Pb substituting for Ga (site 1 of 2) in InGaAlP3 (Pm) (1 in 4) was studied in hybrid DFT (HSE06) (remark: doubtful: it includes the strain energy of another functional's geometry), where its energy of substitution equals 2.27 eV.

Within DFT (r2SCAN), Al replacing Si (site 3 of 3) in C₆Ge₅Si₃ (Cm) (1/9 substitution) is found to have a D(E) averaged from about 0.4 eV below to about 0.4 eV above E_F of 0.130 states/eV per atom.

the AgAu₂CuSn₂ (0 1 0) surface (Cmme) (d_slab = 19.9 Å) was studied in vdW-DF3-opt2, where its D(E) averaged from about 0.2 eV below to about 0.2 eV above E_F equals 0.384 states/eV per atom.

Within DFT (r2SCAN), the monoclinic O₆SbScSr₂ (0 1 0) surface (d_slab = 5.7 Å) is found to have a computed energy band gap of 3.08 eV.

Within DFT (PBEsol), La3NiIn5 (P31m) is found to have a D(E) averaged from about 0.4 eV below to about 0.4 eV above E_F of 0.601 states/eV per atom.

Within PET-OMat-S (machine-learned potential), CoHf₂In₂Zr₄ (Amm2) is found to have a volume of 21.3 Å3/atom.

Within DFT (PBEsol), a (110) thin film of Fe₂MnNi₂Pd (roughly 7 Å in thickness, outermost Mn sites occupied by Co) is found to have a computed energy band gap of 0.00 eV.

Within r²SCAN+D3(BJ), a 2D form of Hf₂Pt₂S₃Se₅ (Cm) (1-layer slab) (remark: doubtful) is found to have an IP of 5.78 eV.

BeMg₄S₄Se₂Zn (Amm2) was studied in PET-OMat-S+D3(BJ) (machine-learned potential), where its volume equals 17.2 Å3/atom.

Within DFT (PBEsol), Te replacing Sb in Sb₂Sr₂Zn (Ibam) (1/12 substitution) (remark: doubtful: it relaxed to a cell whose proportions differ from the given one's by over 8%) is found to have a D(E) averaged from about 0.4 eV below to about 0.4 eV above E_F of 0.178 states/eV per atom.

the Ag₃Al₅ (1 1 0) surface (P4/mmm) (d_slab = 4.0 Å) was studied in EAM (force field), where its specific surface energy equals 1.01 J m⁻².

Sb replacing S in Cu₃S₃SeV (R3m) (1/12 substitution) was studied in r²SCAN+rVV10 (remark: doubtful: it includes the strain energy of another functional's geometry), where its energy of substitution equals 2.53 eV.

Within SG4, the KO₂Sc (11-20) surface (P6₃/mmc) (d_slab = 8.0 Å) is found to have an IP of 3.05 eV.

Within AM05, AgCu5 (Amm2) is found to have a D(E) averaged from about 0.2 eV below to about 0.2 eV above E_F of 0.307 states/eV per atom.

Cr₄InMoV₆ (Immm) was studied in hybrid DFT (HSE06), where its computed energy band gap equals 0.00 eV.

FeS₄V₂ (C2/m) was studied in PBEsol+SOC (remark: doubtful: it includes the strain energy of another functional's geometry), where its formation energy referenced to the C2/m phases of V₃S₄ and Fe₃S₄ equals 24.50 meV atom⁻¹.

Within r²SCAN+D3(BJ), a neutral Te-on-Cu antisite in Cu2TeBr6 (R-3) (36-atom cell, from the pure elements) is found to have a defect formation enthalpy ΔH_f of 2.29 eV.

Within DFT (r2SCAN), a neutral La vacancy in IrLa₆O₁₂ (R-3) (38-atom supercell) is found to have a M_tot per cell of 3 μ_B and a largest local spin magnetic moment μ_spin of 0.817 μ_B.

In2Ga2B4As5P3 (P1) was studied in MACE-MPA-0+D3(BJ) (machine-learned potential), where its volume equals 17.9 Å3/atom.

Within DFT (PBEsol), the N₄Nb₂TaV (11-20) surface (P-6m2) (d_slab = 5.8 Å) (remark: doubtful) is found to have a D(E) averaged from about 0.2 eV below to about 0.2 eV above E_F of 0.557 states/eV per atom.

the Au₂Mg₄Sn (10-11) surface (R-3m) (d_slab = 11.9 Å) was studied in DFT (r2SCAN), where its vacuum work function equals 3.62 eV.

A neutral B vacancy in B₂O₆PbRa (R-3) (30-atom supercell) was studied in DFT (PBEsol), where its computed largest energy gap near the Fermi level equals 0.894 eV and its computed occupied-unoccupied gap equals 0.894 eV.

Within HSE06+D3(BJ), Zr replacing vanadium in Cl₆TiV (C2/m) (1/4 substitution) is found to have a computed largest energy gap near the Fermi level of 1.470 eV, a computed occupied-unoccupied gap of 1.470 eV, a M_tot per cell of 1 μ_B and a largest local spin magnetic moment μ_spin of 2.365 μ_B.

The (110) surface of Ti2MoAu (P4/mmm) (4.5 Å film) was studied in mBEEF, where its vacuum work function equals 4.28 eV.

Within r²SCAN-L, Ru replacing Si in akimotoite (magnesium metasilicate) (1/14 substitution) (remark: doubtful: it includes the strain energy of another functional's geometry) is found to have an energy of substitution of 5.74 eV.

Within r²SCAN+D3(BJ), the (100) surface of K2PdS2 (Immm) (9.0 Å film) is found to have a specific surface energy of 1.13 J m⁻².

The (111) surface of Co (Fm-3m) (14.0 Å film) was studied in DFT (PBEsol), where its net magnetization equals 1.61 μ_B/atom.

The (100) surface of TiPdNiAu (I-4m2) (11.5 Å film) was studied in DFT (r2SCAN), where its specific surface energy equals 2.08 J m⁻².

Zn replacing In in InMg₂Nb (P4/mmm) (1/8 substitution) was studied in SG4, where its D(E) averaged from about 0.4 eV below to about 0.4 eV above E_F equals 0.415 states/eV per atom.

Within DFT (r2SCAN), As replacing Bi in BiSbZr₆ (Pm-3) (1/4 substitution) is found to have a D(E) averaged from about 0.4 eV below to about 0.4 eV above E_F of 1.200 states/eV per atom.

Sc4InSnC2 (P-6m2) was studied in DFT (r2SCAN), where its D(E) averaged from about 0.2 eV below to about 0.2 eV above E_F equals 0.319 states/eV per atom.

Within TASK, a 2D form of ClH₂La (R-3m) (N = 2 layers) is found to have an effective mass of electrons of 1.72 m0.